Computed values

HSE06@PBE predicts that a Be1 S1 Te1 Zn1(010) slab (#8) (3.9 Å film) has a theoretical direct band gap of 4.088 eV.
PW91 predicts that neutral Hf on the Mo site in Hf1 Mo1 N2 (#187) (36-atom cell) has a density of states within about 0.4 eV of the Fermi energy of 0.473 states/eV per atom.
PBEsol gives a rock-salt LiCl(110) slab (14.3 Å film) an electron affinity of 1.49 eV.
PBEsol gives an Al2 Co1(001) slab (#139) (8.3 Å film) a ⟨dNN⟩ of 2.478 Å, a z_max − z_min of the slab's atomic positions of 6.715 Å and a min. internuclear distance of 2.474 Å.